First-principles data

Hartree-Fock run on orthorhombic Ca₂Ga₂O₅ [Ima2, No. 46], Co(Ga) (4-fold site), 25% Co finished: total spin magnetic moment of the cell = 4 μB, largest atomic spin magnetic moment = 3.545 μB
WC run on Ti5MoC6 [C2/m] (remark: doubtful: it includes the strain energy of another functional's geometry) finished: ΔEf = -0.9 eV atom⁻¹
DFT (r2SCAN) run on hexagonal FeCo₇ [P6̄m2, No. 187], (112̄0)-oriented surface, 4.9 Å film finished: spin polarization ratio near the Fermi energy = -66.09 %, largest atomic spin magnetic moment = 3.216 μB
DFT (r2SCAN) run on orthorhombic Ru₃Rh [Imm2, No. 44], (100)-oriented surface, 8.1 Å film finished: E_surf = 3.4 J/m²
HSEsol+SOC run on tetragonal Bi₂VSbO₈ [I4̄, No. 82] finished: hole effective mass (harmonic mean over directions) = 1.192 mₑ, GH = 27.79 GPa, E_Hill = 78.30 GPa, highest phonon frequency at q = 0 for the cell used in the calculation = 835.9 1/cm, ν_VRH = 0.409, isotropic aggregate VP = 4.822 km s⁻¹
hybrid DFT (HSE06) run on monoclinic In₅As₂Sb₃ [C2/m, No. 12], (110)-oriented surface, 7.8 Å film (remark: doubtful: it includes the strain energy of another functional's geometry) finished: E_surf = 0.2 J/m²
DFT (PBEsol) run on rhombohedral InSbSe₂ [R3̄m, No. 166] finished: computed HOMO-LUMO gap = 0.000 eV
DFT (r2SCAN) run on half-Heusler MgCuSb [F-43m], (110) surface, 10.9 Å film finished: density of states within about 0.2 eV of the Fermi energy = 0.149 states/eV per atom
MACE-MPA-0 (machine-learned potential) run on orthorhombic Si₈C₇Ge [Pmm2, No. 25], V(C)[0] (site 3 of 5), 32-atom cell, from the pure elements finished: formation energy = 1.5 eV
DFT (PBEsol) run on Ti5Si [R32], (10-10) surface, 5.7 Å film finished: electron work function = 3.4 eV
DFT (PBEsol) run on hexagonal BaRh₃Zn₂ [P6/mmm, No. 191] finished: volume = 18 Å3/atom
DFT (LDA) run on tetragonal Sc₂Ti₂Ge₂N [I4/mmm, No. 139], (100)-oriented surface, 10.0 Å film finished: electron work function = 3.8 eV